DFT results

At the DFT (PBEsol) level, UAu2Al (Pnma) (remark: not the ground state) shows a length of lattice vector a of 8.516 angstrom, a unit-cell edge length b of 6.752 angstrom and a length of lattice vector c of 5.437 angstrom.
According to r2SCAN+SOC, ThBa2S6(1 0 0) surface (P42/nmc) (10.9 Å thin film) (remark: doubtful: it includes the strain energy of another functional's geometry) has a surface energy γ of 0.50 J/m^2.
According to DFT (r2SCAN), Pb(Sn) in Bi2SnZn (I-42d) (substitution level 1/8) has a substitution energy of 0.19 eV.
According to rev-vdW-DF2, Si(Sn) in SnRu2Zr (Fm-3m) (substitution level 1/8) has a substitution energy of -0.74 eV.
At the hybrid DFT (HSE06) level, Al4GaInSb4As2 (Cm) shows a cell volume per atom of 28.0 Å³/atom.
At the r2SCAN+D3(BJ) level, Al substituting for Zn in Sr2ZnO3 (C2/c) (1 in 4) shows a substitution energy of -1.78 eV.
According to DFT (r2SCAN), Sn(Ga) in GaPd4La (Cmmm) (12.5% Sn substitution) has a length of lattice vector a of 5.608 angstrom, a unit-cell edge length b of 8.789 angstrom, a length of lattice vector c of 4.458 angstrom, an average distance from the dopant site to its 8 nearest neighbors of 2.690 angstrom and a volumetric strain based on volume per atom of 0.926 %.
At the hybrid DFT (HSE06) level, Zr2Sc2O7(1 1 0) surface (C2/m) (5.3 Å thin film) shows a valence band maximum below the vacuum level of 7.64 eV.
According to DFT-LDA, Ir2VTiY (F222) has a cell volume per atom of 17.7 Å³/atom.
At the OFR2 level, a neutral N vacancy in Sc3AlN2 (P63/mmc) (48-atom cell, from the pure elements) (remark: doubtful: it includes the strain energy of another functional's geometry) shows a defect formation enthalpy ΔHf of 4.88 eV.
According to DFT-LDA, a neutral N vacancy (site 1 of 2) in GeNO2 (Pm) (32-atom cell) (remark: doubtful: differences from other cells or methods may come from unequal k-meshes, smearings or other settings) has a maximum site-projected spin moment of 1.046 Bohr magnetons.
At the DFT (PBEsol) level, neutral Sn(Ga) (4-fold site) in SnGa3Cu4La2 (P-4m2) (periodic cell with 30 atoms) shows a density of states N(E) averaged over approximately EF ± 0.4 eV of 0.539 states/eV per atom.
At the sX-LDA level, CdRb2F4 (I4/mmm) shows a calculated Eg of 6.15 eV.
According to rev-vdW-DF2, PtSnTe4 (P-1) has a spectral reflectance at 589 nm of 57.96 %, a refractive index n (λ = 589 nm) of 3.524, an extinction coefficient k at 589 nm of 3.614, a refractive index n (λ = 193 nm) of 1.159 and an extinction coefficient k at 193 nm of 1.921.
According to DFT (PBEsol), Pb substituting for Li in Li2EuGeS4 (I-42m) (1 in 8) has a length of lattice vector a of 6.638 angstrom, a length of lattice vector c of 7.349 angstrom, an average distance from the dopant site to its 4 nearest neighbors of 2.804 angstrom and a volumetric strain based on volume per atom of 2.953 %.
At the hybrid DFT (HSE06) level, CoSb2-type iridium pernitride shows a calculated Eg of 1.08 eV.
At the DFT-LDA level, AlMn2(1 1 0) surface (I4/mmm) (9.7 Å thin film) shows a vacuum work function of 4.88 eV.
At the DFT-LDA level, neutral P(i) in In3N2P (Cc) (36-atom host supercell, chemical potentials taken from the elemental phases) (remark: doubtful: it includes the strain energy of another functional's geometry) shows a defect formation enthalpy ΔHf of 2.24 eV.
At the r2SCAN+SOC level, neutral Pd(Sn) in SnPd4BaP2 (P4/mmm) (periodic cell with 32 atoms) shows a density of states N(E) averaged over approximately EF ± 0.4 eV of 0.560 states/eV per atom.
At the DFT (PBEsol) level, Cs2HfBrCl4I (I4mm) shows an E_form of -1.94 eV per atom.
According to DFT (PBEsol), the (10-10) surface of La2Rh3Zn (P63/mmc) (14.5 Å film) has a vacuum work function of 2.99 eV.
According to r2SCAN+D3(BJ), As(S) (site 3 of 4) in Sn5S8Se2 (P-3m1) (substitution level 1/24) has a net magnetic moment of the simulation cell (spin only) of 1 Bohr magnetons and a maximum site-projected spin moment of 0.392 Bohr magnetons.
According to DFT (PBEsol), Ba substituting for Sr in Sr2PdCuAs2 (P-6m2) (1 in 8) has a substitution energy of 0.17 eV.
According to r2SCAN+SOC, Sb(Al) (site 1 of 2) in D022 niobium trialuminide (substitution level 1/27) has a density of states N(E) averaged over approximately EF ± 0.4 eV of 0.226 states/eV per atom.